Simulation summary

PBEsol + Landauer transport gives S at the Σ3 (112)[1-10] symmetric tilt grain boundary in fcc Cu (substituting for Cu, 1.6 solute atoms per nm²) (remark: the same calculation in r2SCAN missed its lab check on pure metals' clean boundaries; may not be converged) an impurity-induced excess boundary resistance (resistance × area) of 0.246 fΩ m², a RA product of 0.350 fΩ m², a ⟨R⟩, average electron reflection probability of 28.3 % and an areal Landauer conductance of 0.8085 ×10¹⁵ S/m².
LAK + Landauer transport gives O at the asymmetric 33.6° grain boundary (-2 -13 5)/(-3 -3 2) (Σ33) in bcc Mo (lowest-energy structure located, 2.86 solutes per nm²) (remark: the same calculation in r2SCAN missed its lab check on pure metals' clean boundaries) an impurity-induced excess boundary resistance (resistance × area) of 0.14 fΩ m², a RA product of 1.03 fΩ m², an average electron reflection coefficient, incident from the (2̄ 1̄3 5) grain of 54.9 %, an average electron reflection coefficient, incident from the (3̄ 3̄ 2) grain of 54.4 % and an areal Landauer conductance of 0.5322 ×10¹⁵ S/m².
PBEsol + Landauer transport gives Mn impurity at the hcp Ru (101̄3)[12̄10] symmetric tilt GB (occupying Ru lattice sites, 4.5 solutes per nm²) (remark: the same calculation in r2SCAN missed its lab check on pure metals' clean boundaries; the functionals differ widely on the added resistance; what a magnetic solute adds depends strongly on the functional; may not be converged) an impurity-induced excess boundary resistance (resistance × area) of 0.074 fΩ m², a RA product of 0.394 fΩ m², a ⟨R⟩, average electron reflection probability of 40.8 % and an areal Landauer conductance of 1.036 ×10¹⁵ S/m².